Computed values

Task: estimate the PET-OMat-S (machine-learned potential) result for YGa$_2$AlN$_4$ (C2/m).
Answer: formation energy -0.68 eV atom⁻¹

Q: What does OFR2 give for Ti$_3$NbSi$_2$ (Cmmm) (remark: doubtful: it includes the strain energy of another functional's geometry)?
A: The configurational energy (Fmm2 ordering taken as zero) is 11.43 meV/atom.

Task: estimate the DFT-PBEsol result for Sr4GeTeSe4 (I4/m) (remark: doubtful).
Answer: electron effective mass m* 0.16 m0

Q: What does DFT-PBEsol give for Co$_2$NiAl$_5$ (R-3m) (at 1.5 GPa)?
A: The change in cell volume is -1.263 %.

Q: What does DFT-PBEsol give for Cu$_2$HgSiS$_4$ (I-42m)?
A: The elastic stiffness constant C$_{13}$ is 70.96 GPa, the elastic stiffness constant C$_{33}$ is 104.5 GPa, the elastic stiffness constant C$_{44}$ is 39.40 GPa, the ν$_H$ is 0.340, the longitudinal acoustic velocity (polycrystalline average) is 4.837 km s⁻¹ and the aggregate shear-wave velocity V$_S$ is 2.379 km s⁻¹.

Q: What does r2SCAN+D3(BJ)-ATM give for Li$_3$AgI$_4$ (Amm2) (remark: doubtful: it includes the strain energy of another functional's geometry)?
A: The configurational energy (I-42m ordering taken as zero) is 0.458 meV/atom.

Q: What does HSE06+D3 give for P$_2$O$_3$ (R3m)?
A: The density ρ is 2.129 g cm⁻³, the ⟨d$_{NN}$⟩ is 1.631 angstrom, the lattice parameter along the a axis is 4.897 angstrom and the mean distance between the phosphorus site and the 3 closest atoms is 1.631 angstrom.
When P2O3 (P21/m) is measured, the density is 2.135 g/cm³ (294 K, dilatometry).

Q: What does rev-vdW-DF2 give for PuGa2 (P6/mmm)?
A: The near-Fermi-level density of states (DOS, window half-width ≈ 0.2 eV) is 1.907 states/eV per atom, the average v$_F$ is 1.501 10⁵ m/s, the DOS spin polarization near E$_F$ is 67.14 % and the highest spin magnetic moment among all atomic sites is 5.226 μ_B.

Task: estimate the hybrid DFT (HSE06) result for Cu$_3$Co$_4$Ru (Cm) (lattice fixed to that of Rh$_3$Co$_4$Ru).
Answer: net magnetization 1.17 μB per atom

Q: What does MACE-MPA-0 (machine-learned potential) give for B$_5$NAs$_2$Sb$_2$ (R3m)?
A: The formation energy is 0.41 eV atom⁻¹.

Q: What does BEEF-vdW give for Co3Pt (I4/mmm)?
A: The near-Fermi-level density of states (DOS, window half-width ≈ 0.2 eV) is 1.090 states/eV per atom, the DOS spin polarization near E$_F$ is -76.55 % and the highest spin magnetic moment among all atomic sites is 1.765 μ_B.

Q: What does PET-OMat-S+D3(BJ) (machine-learned potential) give for TeAsCl (C2/m)?
A: The formation energy is -0.42 eV atom⁻¹.

Task: estimate the rev-vdW-DF2 result for BaSrAu$_2$Sn (Imm2) (Imm2-ordered, unlike-pair fraction 47%) (remark: doubtful: it includes the strain energy of another functional's geometry).
Answer: formation energy -0.77 eV atom⁻¹

Q: What does HSE06+D3 give for C$_{14}$H$_{12}$Cl$_6$Si$_2$ (P-1) (at 1 GPa) (remark: doubtful)?
A: The electron effective mass m* is 1.94 m0.

Task: estimate the DFT (r2SCAN) result for Sr$_4$Ni$_3$PdIn$_4$ (Pm).
Answer: formation energy -0.38 eV atom⁻¹

Q: What does SevenNet-l3i5 (machine-learned potential) give for SrPd$_2$GeP (I4mm)?
A: The elastic stiffness constant C$_{44}$ is 35.36 GPa, the ν$_H$ is 0.341, the longitudinal acoustic velocity (polycrystalline average) is 4.165 km s⁻¹, the aggregate shear-wave velocity V$_S$ is 2.046 km s⁻¹ and the θ$_D$ from the mean sound velocity is 255.6 K.

Q: What does PET-OMAD-S (machine-learned potential) give for Pd$_3$Ni$_3$Ag$_2$AuSn$_6$ (R3) (+2% (10-10) biaxial strain)?
A: The strain energy E$_s$ is 6.696 meV/atom and the average of the two in-plane principal stresses (tension taken as positive) is 2.955 GPa.

Q: What does r2SCANh give for Cu$_2$TiSe$_2$Te (Imm2) (+1.5% (001) biaxial strain)?
A: The calculated band gap is 1.08 eV.

Task: estimate the DFT-PBEsol result for MgNi$_2$O$_4$ (I4$_1$/a) (NM calculation).
Answer: near-Fermi-level density of states (DOS, window half-width ≈ 0.4 eV) 0.962 states/eV per atom and ΔE relative to the ferromagnetic (FM) start 135.3 meV per Ni atom

Q: What does DFT (r2SCAN) give for ZrSHCl (R3m) (remark: doubtful: it includes the strain energy of another functional's geometry)?
A: The formation energy is -1.54 eV atom⁻¹.

Q: What does rVV10 give for IrSnTe$_4$ (P2/m)?
A: The mean atomic volume is 28.9 Å^3/atom.

Q: What does OFR2 give for PtSi (P6$_3$/mmc) (lattice fixed to that of PtGe)?
A: The near-Fermi-level density of states (DOS, window half-width ≈ 0.2 eV) is 0.385 states/eV per atom and the average v$_F$ is 8.369 10⁵ m/s.

Task: estimate the PET-OMat-S (machine-learned potential) result for Cd5SSeTe3 (R3m) (+1.5% biaxial strain in the (0001) plane).
Answer: mean atomic volume 33.5 Å^3/atom

Q: What does M11-L give for NbMo (Cmmm)?
A: The near-Fermi-level density of states (DOS, window half-width ≈ 0.2 eV) is 0.775 states/eV per atom and the average v$_F$ is 6.100 10⁵ m/s.